{"compound": "wurtzite InN", "system": "point defect La_In, neutral, defect concentration 1 × 10²⁰ cm⁻³", "method": "r²SCAN + T-matrix and Boltzmann transport", "remark": "this method missed its lab check", "in-plane (⊥ c) lattice thermal conductivity at room temperature [W m-1 K-1]": 67.0, "c-axis lattice thermal conductivity κ_L at room temperature [W m-1 K-1]": 68.6}
{"compound": "wurtzite OZn", "space_group": "#186", "system": "point defect C_O, orientationally averaged, +4 charge state, C displaced on relaxation into an interstitial–vacancy-like pair, without phonon–carrier scattering", "method": "r²SCAN + T-matrix and Boltzmann transport", "remark": "this method missed its lab check on dopants that give free carriers; the defect's scattering is probably a little low; rough, as it's largely extrapolated to long waves; rough, as an atom is too loosely held to be harmonic", "lattice part of the thermal conductivity at room temperature with 1 × 10²¹ defects per cm³ [W m-1 K-1]": 3.24}
{"compound": "B3 AlSb", "system": "point defect Cl_Sb, neutral, off-site Cl, vacancy–interstitial-like, defect concentration 1×10²⁰ cm⁻³", "method": "r²SCAN + T-matrix and Boltzmann transport", "remark": "this method missed its lab check", "lattice thermal conductivity κ_L at room temperature in the mass-only approximation for defect scattering [W m-1 K-1]": 34.5, "LTC at room temperature with the defect modelled solely by changes in interatomic force constants [W m-1 K-1]": 14.6}
{"compound": "α-BeO", "system": "point defect B_O, defects of charge -3, no scattering by free electrons or holes, mean over crystal directions", "method": "HSE06 (partly with r²SCAN force constants) + T-matrix and Boltzmann transport", "remark": "the same calculation in r2SCAN missed its lab check on dopants that give free carriers; the defect's scattering is probably a little low", "lattice thermal conductivity at room temperature for a defect concentration of 1 × 10¹⁷ cm⁻³ [W m-1 K-1]": 381, "phonon heat conductivity for 1 × 10¹⁸ defects per cubic centimetre at room temperature [W m-1 K-1]": 373, "κ_L at room temperature with 1 × 10¹⁹ defects/cm³ [W m-1 K-1]": 308, "κ_latt(300 K) at a defect concentration of 1×10²⁰ cm⁻³ [W m-1 K-1]": 146, "lattice part of the thermal conductivity at room temperature with 1 × 10²¹ defects per cm³ [W m-1 K-1]": 50.8}
{"compound": "wurtzite GaN", "system": "point defect Nb_Ga, charge state +1, 1 unpaired electron, free-carrier scattering neglected, defect concentration 1 × 10²⁰ cm⁻³", "method": "r²SCAN + T-matrix and Boltzmann transport", "remark": "this method missed its lab check on dopants that give free carriers; the defect's scattering is probably a little low; leaves out scattering by the defect's spin or reorientation", "in-plane (⊥ c) lattice thermal conductivity at room temperature [W m-1 K-1]": 104, "c-axis lattice thermal conductivity κ_L at room temperature [W m-1 K-1]": 102}
{"compound": "beta-CSi", "system": "point defect Co_C, +2 charge state, spin 1/2, Co relaxed to an interstitial-like position next to its vacated site, excluding scattering by free carriers", "method": "PBEsol (partly with r²SCAN force constants) + T-matrix and Boltzmann transport", "remark": "the same calculation in r2SCAN missed its lab check on dopants that give free carriers; the defect's scattering is probably a little low; leaves out scattering by the defect's spin or reorientation; may not be converged in the phonon mesh; from a small supercell, whose images affect the defect strongly; the force constants are rough; sensitive to a small gap between the defect's levels", "lattice thermal conductivity at room temperature for a defect concentration of 1 × 10¹⁷ cm⁻³ [W m-1 K-1]": 479, "phonon heat conductivity for 1 × 10¹⁸ defects per cubic centimetre at room temperature [W m-1 K-1]": 449, "κ_L at room temperature with 1 × 10¹⁹ defects/cm³ [W m-1 K-1]": 323, "κ_latt(300 K) at a defect concentration of 1×10²⁰ cm⁻³ [W m-1 K-1]": 151}
{"compound": "zinc-blende TeZn", "system": "point defect Si_Te, defects of charge -2, ignoring scattering from mobile carriers", "method": "r²SCAN + T-matrix and Boltzmann transport", "remark": "this method missed its lab check on dopants that give free carriers; the defect's scattering is probably a little low; the change in the bonds probably reaches beyond the atoms calculated", "lattice thermal conductivity at room temperature for a defect concentration of 1 × 10¹⁷ cm⁻³ [W m-1 K-1]": 18.1, "phonon heat conductivity for 1 × 10¹⁸ defects per cubic centimetre at room temperature [W m-1 K-1]": 18.0, "κ_L at room temperature with 1 × 10¹⁹ defects/cm³ [W m-1 K-1]": 17.4, "κ_latt(300 K) at a defect concentration of 1×10²⁰ cm⁻³ [W m-1 K-1]": 13.9, "lattice part of the thermal conductivity at room temperature with 1 × 10²¹ defects per cm³ [W m-1 K-1]": 6.59}
{"compound": "GaInO4Zn", "space_group": "#160", "system": "point defect Pt_Ga, ordered structure, charge state -1, off-center Pt, free-carrier scattering neglected, defect concentration 1 × 10²⁰ cm⁻³", "method": "r²SCAN + T-matrix and Boltzmann transport", "remark": "this method missed its lab check on dopants that give free carriers; the defect's scattering is probably a little low; the real, disordered material conducts heat much less well", "in-plane (⊥ c) lattice thermal conductivity at room temperature [W m-1 K-1]": 18.3, "c-axis lattice thermal conductivity κ_L at room temperature [W m-1 K-1]": 13.6}
{"compound": "zinc-blende GeSi", "system": "point defect Au_Si, modeled as ordered, q = +1 defects at 1E20/cm³, no phonon scattering by electrons or holes", "method": "r²SCAN + T-matrix and Boltzmann transport", "remark": "this method missed its lab check on dopants that give free carriers; rough, as its electronic state depends on the k-points; the real, disordered material conducts heat much less well; sensitive to a small gap between the defect's levels", "lattice thermal conductivity κ_L at room temperature in the mass-only approximation for defect scattering [W m-1 K-1]": 41.0, "LTC at room temperature with the defect modelled solely by changes in interatomic force constants [W m-1 K-1]": 23.3}
{"compound": "tetragonal rutile O2Sn", "system": "point defect Ga_Sn, defects of charge +1, no scattering by free electrons or holes, mean over crystal directions", "method": "HSE06 (partly with r²SCAN force constants) + T-matrix and Boltzmann transport", "remark": "the same calculation in r2SCAN missed its lab check on dopants that give free carriers; the defect's scattering is probably a little low", "lattice thermal conductivity at room temperature for a defect concentration of 1 × 10¹⁷ cm⁻³ [W m-1 K-1]": 47.7, "phonon heat conductivity for 1 × 10¹⁸ defects per cubic centimetre at room temperature [W m-1 K-1]": 47.4, "κ_L at room temperature with 1 × 10¹⁹ defects/cm³ [W m-1 K-1]": 44.8, "κ_latt(300 K) at a defect concentration of 1×10²⁰ cm⁻³ [W m-1 K-1]": 31.9, "lattice part of the thermal conductivity at room temperature with 1 × 10²¹ defects per cm³ [W m-1 K-1]": 13.7}
{"compound": "monoclinic O2Zr", "system": "point defect Fe_Zr, orientation-averaged, defect charge -1, spin moment 5 μ_B, concentration 1·10²⁰ cm⁻³, neglecting scattering by free electrons and holes", "method": "r²SCAN + T-matrix and Boltzmann transport", "remark": "this method missed its lab check on dopants that give free carriers; the defect's scattering is probably a little low; leaves out scattering by the defect's spin or reorientation; the host's anharmonic force constants fit less well than usual", "LTC at room temperature with the defect modelled solely by changes in interatomic force constants [W m-1 K-1]": 8.84}
{"compound": "diamond-cubic germanium", "system": "substitutional Er, defect charge +1, Er in a relaxed off-site position, scattering by free carriers excluded, 1e20 defects per cm³", "method": "r²SCAN + T-matrix and Boltzmann transport", "remark": "this method missed its lab check on dopants that give free carriers; rough, as its electronic state depends on the k-points; sensitive to a small gap between the defect's levels; its structure depends on the supercell's size", "lattice thermal conductivity κ_L at room temperature in the mass-only approximation for defect scattering [W m-1 K-1]": 43.6, "LTC at room temperature with the defect modelled solely by changes in interatomic force constants [W m-1 K-1]": 26.3}